We ran DFT-PBE on galena (PbS) (space group Fm-3m, #225) and found that its lattice parameter a is 6.008 Å. When PbS (Fm-3m) is measured, a = 5.936 Å (cubic, 299 K).
We ran DFT-PBEsol on the (001) surface of rock-salt InP (space group Fm-3m) (13.7 Å film) and found that its theoretical Eg is 0.0 eV. In the lab, bulk InP (phase not stated) shows a band gap of 1.4 eV (77 K, optical).